Computed values

[r2SCAN] ZnPdSrSb2 (#129): zz component of the Sr electric-field-gradient tensor in its principal axis system = 3.10 ×10²¹ V/m², electric field gradient asymmetry η at the strontium nucleus = 0.00, size of the Sr NMR quadrupolar coupling CQ = 22.8 MHz, highest ν_NQR(Sr) = 3.81 MHz, zz component of the Pd electric-field-gradient tensor in its principal axis system = -4.52 ×10²¹ V/m², electric field gradient asymmetry η at the palladium nucleus = 0.00
[r2SCAN] Ti2BC (#63): zz component of the B electric-field-gradient tensor in its principal axis system = -0.36 ×10²¹ V/m², electric field gradient asymmetry η at the boron nucleus = 0.71, size of the B NMR quadrupolar coupling CQ = 0.355 MHz, highest ν_NQR(B) = 0.192 MHz, zz component of the C electric-field-gradient tensor in its principal axis system = -1.13 ×10²¹ V/m², electric field gradient asymmetry η at the carbon nucleus = 0.19
[r2SCAN+U+rVV10] K2MnBr4Cl2 (I4/mmm): zz component of the Cl electric-field-gradient tensor in its principal axis system = 18.4 ×10²¹ V/m², electric field gradient asymmetry η at the chlorine nucleus = 0.00, size of the Cl NMR quadrupolar coupling CQ = 36.4 MHz, highest ν_NQR(Cl) = 18.2 MHz
[r2SCAN] In3IrMg3 (#194): zz component of the Mg electric-field-gradient tensor in its principal axis system = 2.34 ×10²¹ V/m², electric field gradient asymmetry η at the magnesium nucleus = 0.31, size of the Mg NMR quadrupolar coupling CQ = 11.3 MHz, highest ν_NQR(Mg) = 3.32 MHz, zz component of the In electric-field-gradient tensor in its principal axis system = -6.55 ×10²¹ V/m², electric field gradient asymmetry η at the indium nucleus = 0.48
[r2SCAN] Ga4Rh2Ca3 (#12): zz component of the Rh electric-field-gradient tensor in its principal axis system = -2.49 ×10²¹ V/m², electric field gradient asymmetry η at the rhodium nucleus = 0.83
[r2SCAN+rVV10] PdIrTe4 (P2/m): zz component of the Pd electric-field-gradient tensor in its principal axis system = 3.80 ×10²¹ V/m², electric field gradient asymmetry η at the palladium nucleus = 0.52, size of the Pd NMR quadrupolar coupling CQ = 60.7 MHz, highest ν_NQR(Pd) = 17.4 MHz
[r2SCAN] GaZn6Ca12 (#204): zz component of the Ca electric-field-gradient tensor in its principal axis system = 1.37 ×10²¹ V/m², electric field gradient asymmetry η at the calcium nucleus = 0.13, size of the Ca NMR quadrupolar coupling CQ = 1.35 MHz, highest ν_NQR(Ca) = 0.288 MHz, zz component of the Zn electric-field-gradient tensor in its principal axis system = 4.07 ×10²¹ V/m², electric field gradient asymmetry η at the zinc nucleus = 0.87
[r2SCAN] HfThN2Te (#11): zz component of the Th electric-field-gradient tensor in its principal axis system = 19.5 ×10²¹ V/m², electric field gradient asymmetry η at the thorium nucleus = 0.53, size of the Th NMR quadrupolar coupling CQ = 1465 MHz, highest ν_NQR(Th) = 419 MHz, zz component of the Hf electric-field-gradient tensor in its principal axis system = 34.8 ×10²¹ V/m², electric field gradient asymmetry η at the hafnium nucleus = 0.25
[r2SCAN] AlAg2Sr (#62): zz component of the Al electric-field-gradient tensor in its principal axis system = 1.92 ×10²¹ V/m², electric field gradient asymmetry η at the aluminum nucleus = 0.10, size of the Al NMR quadrupolar coupling CQ = 6.81 MHz, highest ν_NQR(Al) = 2.04 MHz
[r2SCAN] Al2Pd8Ge (#71): zz component of the Al electric-field-gradient tensor in its principal axis system = -0.31 ×10²¹ V/m², electric field gradient asymmetry η at the aluminum nucleus = 0.59, size of the Al NMR quadrupolar coupling CQ = 1.10 MHz, highest ν_NQR(Al) = 0.310 MHz, zz component of the Ge electric-field-gradient tensor in its principal axis system = 2.36 ×10²¹ V/m², electric field gradient asymmetry η at the germanium nucleus = 0.18
[r2SCAN] Sn2MgLa6S14 (#143): zz component of the Mg electric-field-gradient tensor in its principal axis system = 0.176 ×10²¹ V/m², electric field gradient asymmetry η at the magnesium nucleus = 0.00, size of the Mg NMR quadrupolar coupling CQ = 0.845 MHz, highest ν_NQR(Mg) = 0.253 MHz
[r2SCAN] RuMgRa2O6 (#225): zz component of the Ra electric-field-gradient tensor in its principal axis system = -6.72 ×10²¹ V/m², electric field gradient asymmetry η at the radium nucleus = 0.00, zz component of the Mg electric-field-gradient tensor in its principal axis system = -0.04 ×10²¹ V/m², electric field gradient asymmetry η at the magnesium nucleus = 0.00, size of the Mg NMR quadrupolar coupling CQ = 0.196 MHz, highest ν_NQR(Mg) = 0.059 MHz
[r2SCAN] RhNi3CaC (#191): zz component of the Ni electric-field-gradient tensor in its principal axis system = 1.26 ×10²¹ V/m², electric field gradient asymmetry η at the nickel nucleus = 0.01, size of the Ni NMR quadrupolar coupling CQ = 4.94 MHz, highest ν_NQR(Ni) = 2.47 MHz, zz component of the Rh electric-field-gradient tensor in its principal axis system = -6.36 ×10²¹ V/m², electric field gradient asymmetry η at the rhodium nucleus = 0.00
[r2SCAN+rVV10] C4H5AgN4S2 (#2): zz component of the Ag electric-field-gradient tensor in its principal axis system = -7.15 ×10²¹ V/m², electric field gradient asymmetry η at the silver nucleus = 0.51
[r2SCAN+rVV10] CdCN3H6Br3 (guanidinium tribromocadmate) (#15): zz component of the Cd electric-field-gradient tensor in its principal axis system = -5.78 ×10²¹ V/m², electric field gradient asymmetry η at the cadmium nucleus = 0.98, zz component of the C electric-field-gradient tensor in its principal axis system = 2.64 ×10²¹ V/m², electric field gradient asymmetry η at the carbon nucleus = 0.02
[r2SCAN] Al3MnZr3Ge2 (#189): zz component of the Ge electric-field-gradient tensor in its principal axis system = -4.78 ×10²¹ V/m², electric field gradient asymmetry η at the germanium nucleus = 0.05, size of the Ge NMR quadrupolar coupling CQ = 22.6 MHz, highest ν_NQR(Ge) = 3.77 MHz
[r2SCAN] K2SeS2O6 (#14): zz component of the Se electric-field-gradient tensor in its principal axis system = -60.4 ×10²¹ V/m², electric field gradient asymmetry η at the selenium nucleus = 0.38
[r2SCAN+rVV10] NpNa2I6 (#148): zz component of the Na electric-field-gradient tensor in its principal axis system = 0.042 ×10²¹ V/m², electric field gradient asymmetry η at the sodium nucleus = 0.00, size of the Na NMR quadrupolar coupling CQ = 0.107 MHz, highest ν_NQR(Na) = 0.053 MHz, zz component of the I electric-field-gradient tensor in its principal axis system = 13.4 ×10²¹ V/m², electric field gradient asymmetry η at the iodine nucleus = 0.06
[r2SCAN] Zn4Pt5Rh (#123): zz component of the Rh electric-field-gradient tensor in its principal axis system = -3.05 ×10²¹ V/m², electric field gradient asymmetry η at the rhodium nucleus = 0.00
[r2SCAN+U] ZnCoF4 (P21/c): zz component of the Zn electric-field-gradient tensor in its principal axis system = 2.10 ×10²¹ V/m², electric field gradient asymmetry η at the zinc nucleus = 0.24, size of the Zn NMR quadrupolar coupling CQ = 6.20 MHz, highest ν_NQR(Zn) = 1.84 MHz, zz component of the Co electric-field-gradient tensor in its principal axis system = -9.74 ×10²¹ V/m², electric field gradient asymmetry η at the cobalt nucleus = 0.08
[r2SCAN+U] AlInMnF6 (#149): zz component of the F electric-field-gradient tensor in its principal axis system = 5.49 ×10²¹ V/m², electric field gradient asymmetry η at the fluorine nucleus = 0.91
[r2SCAN] MoW6 (#148): zz component of the W electric-field-gradient tensor in its principal axis system = 1.41 ×10²¹ V/m², electric field gradient asymmetry η at the tungsten nucleus = 0.07, zz component of the Mo electric-field-gradient tensor in its principal axis system = 1.04 ×10²¹ V/m², electric field gradient asymmetry η at the molybdenum nucleus = 0.00, size of the Mo NMR quadrupolar coupling CQ = 0.552 MHz, highest ν_NQR(Mo) = 0.166 MHz
[r2SCAN] Al4InAu3Ba2 (#115): zz component of the Ba electric-field-gradient tensor in its principal axis system = 4.42 ×10²¹ V/m², electric field gradient asymmetry η at the barium nucleus = 0.45, size of the Ba NMR quadrupolar coupling CQ = 25.2 MHz, highest ν_NQR(Ba) = 13.0 MHz, zz component of the In electric-field-gradient tensor in its principal axis system = -12.9 ×10²¹ V/m², electric field gradient asymmetry η at the indium nucleus = 0.00
[r2SCAN] AlNi6La2Si (#12): zz component of the La electric-field-gradient tensor in its principal axis system = -4.62 ×10²¹ V/m², electric field gradient asymmetry η at the lanthanum nucleus = 0.61, size of the La NMR quadrupolar coupling CQ = 23.0 MHz, highest ν_NQR(La) = 4.74 MHz, zz component of the Al electric-field-gradient tensor in its principal axis system = -3.49 ×10²¹ V/m², electric field gradient asymmetry η at the aluminum nucleus = 0.33